Computed values

* Hf3Co4Ge2Si2 (Immm), neutral point defect Va_Ge, 33-atom supercell, referenced to the pure elements: PBEsol formation energy E_f 3.04 eV
* CdGa4Bi4S (R3m), (010) slab, film 4.4 angstroms in thickness: PBEsol E_vac − E_VBM 4.56 eV
* Ba2Pt6GaGe (R-3m), neutral point defect Ge_Pt, 30-atom supercell, referenced to the pure elements: PET-OMAD-S (machine-learned potential) formation energy E_f 0.38 eV
* CaZrIr2 (P4/mmm), (110) surface, 9.1 Å film: HSE03 calculated E_gap 0.00 eV